Calculated properties

Q: What does AK13 give for Au2MgO2Se2Sr2 (I4/mmm)?
A: The computed smallest direct gap is 0.986 eV.

Q: What does r2SCAN give for Ag2As2Ca (P-3m1)?
A: The volume is 22.2 Å³ per atom.

Task: estimate the PBEsol result for MgS2Te2Zn3 (C2) (uniaxially strained by -0.8% along [100]).
Answer: volume 24.1 Å³ per atom

Task: estimate the r2SCAN result for BIr4Mg2Sc2 (I4/mmm).
Answer: lattice constant a 6.014 Å, lattice constant c 7.543 Å, density 11.18 g/cm³ and mean distance to the nearest neighbour 2.276 Å

Q: What does TASK give for InN4ScY2 (Cm)?
A: The hole mass (harmonic mean over directions) is 0.738 m_e.

Task: estimate the PBEsol result for CrFe2Ti (P4/mmm).
Answer: net moment 0.45 μB per atom

Q: What does HSE06 give for FeGaRhZr (F-43m)?
A: The lowest optical phonon at the zone centre (negative if imaginary) is 193.2 cm⁻¹.

Task: estimate the r2SCAN result for Ca4SeTe3 (Cmmm) (uniaxially strained by -1.5% along [010]) (remark: without LO-TO splitting).
Answer: top optical phonon 245 cm⁻¹